Calculations on BAlNP (R3m) (biaxially strained by +1% in the (0001) plane) with DFT (PBEsol) yield an average volume per atom of 11.6 A^3/atom.